Computed values

Within DFT-r2SCAN, NiAlAsSe (space group R3m) is found to have a compression modulus of 77 GPa.